Calculated properties

LiSr2AgTe2F2 in P-4m2 by DFT-HSE06 → net magnetic moment μ 0.00 μB per atom
Zr9S2 in I41/amd by DFT-r2SCAN → density 6.35 g/cm³, energy above the lowest-energy combination of other phases -6 meV/atom, cohesive energy per atom 5.88 eV atom⁻¹, DOS at the Fermi level 0.93 per eV per atom
AlSc$_{12}$Se$_{16}$ in P$\bar{4}$m2, #115 by DFT-r2SCAN → ΔH$_{f}$ -1.84 eV atom⁻¹
Ca6Zr7Tc(BO3)14 in R-3 by DFT-r2SCAN → modulus of rigidity (G) 46 GPa, elastic modulus (E) 125 GPa
Ba2Si3O8 in P21 by DFT-HSE06 → calculated energy band gap 6.28 eV
Al$_{3}$Ni$_{4}$Si$_{2}$ in R$\bar{3}$m, #166, interstitial He (He$_{i}$) by DFT-r2SCAN → E$_{bind}$ (single He interstitial) -1.64 eV, effective volume of one added helium atom 4.3 Å^3, change in total cell magnetisation on addition of one helium atom 0.00 μB
Pa$_{3}$Cs$_{3}$As$_{2}$P$_{4}$ in P$\bar{3}$m1, #164 by DFT-r2SCAN → modulus of rigidity (G) 24 GPa, elastic modulus (E) 61 GPa
CdMg$_{4}$S$_{5}$ in I$\bar{4}$, #82 by r2SCAN+rVV10 → average volume per atom 22.9 A^3/atom
GaSr$_{10}$Ge$_{5}$ in I422, #97, (112) surface plane by DFT-r2SCAN → WF 2.34 eV
Cd$_{2}$Ca$_{2}$SrS$_{5}$ in R3m, #160, (11$\bar{2}$0) surface plane by r2SCAN+rVV10 → surface energy per unit area 0.97 J m-2
Hg$_{3}$Rh$_{5}$Fe$_{2}$Mn$_{2}$ in P4/mmm, #123 by DFT-r2SCAN (remark: the magnetic order is undecided) → largest atom-resolved magnetic moment 3.87 μB, net magnetization 0.00 T, Fermi-level spin polarization magnitude 0.00 %, energy of the lowest non-ferromagnetic order relative to the ferromagnetic state -2 meV per magnetic atom
ZrIn$_{4}$Lu$_{15}$N$_{20}$ in R3m, #160 by DFT-r2SCAN → net magnetic moment μ 0.00 μB per atom
Cs2AlAsS in C2/m by HSE06+D3 → average volume per atom 31.7 A^3/atom
CuSc5O8 in C2, (011) surface by DFT-r2SCAN → surface energy per unit area 1.18 J m-2
LiMgGaP2 in Fdd2 by DFT-r2SCAN → density 2.84 g/cm³, energy above the lowest-energy combination of other phases 81 meV/atom, cohesive energy per atom 3.25 eV atom⁻¹
TcIn$_{3}$Ba$_{4}$O$_{12}$ in Im$\bar{3}$m, #229 by DFT-r2SCAN → K$_{0}$ 131 GPa
InScCu$_{2}$Sr$_{4}$O$_{6}$Se$_{2}$ in P2$_{1}$/m, #11 by DFT-r2SCAN → ΔH$_{f}$ -2.37 eV atom⁻¹
monoclinic ordered Ba₀.₅Ca₀.₅O₂ in No. 12 by DFT-HSE06 → average volume per atom 14.4 A^3/atom
TiZrN$_{2}$ in R$\bar{3}$m, #166 by DFT-r2SCAN → modulus of rigidity (G) 168 GPa, elastic modulus (E) 418 GPa
alpha-ThC2 in C2/c by DFT-r2SCAN → density 9.05 g/cm³, energy above the lowest-energy combination of other phases -75 meV/atom, cohesive energy per atom 7.44 eV atom⁻¹, DOS at the Fermi level 0.34 per eV per atom; vs observed: density 8.96 g/cm³ (monoclinic), cohesive energy 7.35 eV per atom (monoclinic, atomization energy from thermochemical data at 298 K)
Ta2Co2GeSi in P-4m2 by DFT-r2SCAN → K$_{0}$ 212 GPa
half-Heusler IrHfAs, (100) surface plane by DFT-r2SCAN → surface energy per unit area 2.03 J m-2
GaTlO$_{2}$ in R$\bar{3}$m, #166 by DFT-HSE06 → calculated direct band gap 1.56 eV, calculated band gap including spin-orbit coupling 0.17 eV
ruthenium monophosphide in P2$_{1}$3, #198 by DFT-r2SCAN → K$_{0}$ 152 GPa
W4Mo4Re3Si22 in C2/m, interstitial H by DFT-r2SCAN → E$_{bind}$ (single H interstitial) -1.90 eV, effective volume of one added hydrogen atom 3.5 Å^3, change in total cell magnetisation on addition of one hydrogen atom 0.00 μB
LiSr2Nb5O10 in Cmc21 by DFT-r2SCAN → average volume per atom 12.8 A^3/atom
TiMg$_{3}$LaKSb$_{2}$TeO$_{15}$ in P$\bar{3}$, #147 by DFT-r2SCAN → density 4.92 g/cm³, energy above the lowest-energy combination of other phases 30 meV/atom, cohesive energy per atom 5.07 eV atom⁻¹
Nb$_{4}$CrS$_{4}$ in I4/m, #87, (310) surface plane by DFT-r2SCAN → surface energy per unit area 1.01 J m-2
InMgAgS$_{3}$ in Cc, #9 by HSEsol → net magnetic moment μ 0.00 μB per atom
Ta$_{2}$MnCu$_{3}$Rb$_{6}$Se$_{4}$S$_{8}$ in Fddd, #70 by DFT-r2SCAN → average volume per atom 28.9 A^3/atom
ZnSc2Se4 in Fd-3m by r2SCAN+rVV10 → ΔH$_{f}$ -1.63 eV atom⁻¹
InBa$_{3}$N in Pm$\bar{3}$m, #221 by DFT-r2SCAN → density 5.12 g/cm³, energy above the lowest-energy combination of other phases 86 meV/atom, cohesive energy per atom 3.18 eV atom⁻¹, DOS at the Fermi level 0.67 per eV per atom